Calculated properties

monoclinic ordered Cs2.5Rb0.5AuGe4 (No. 6) by r2SCAN meta-GGA (remark: doubtful: it includes the strain energy of another functional's geometry) → energy of mixing from Rb3AuGe4 and Cs3AuGe4 in the Pmmn structure 0.634 meV/atom
Cs3Rb3Au2Ge8 (Pmm2) by DFT-LDA → energy of mixing from Rb3AuGe4 and Cs3AuGe4 in the Pmmn structure 5.608 meV/atom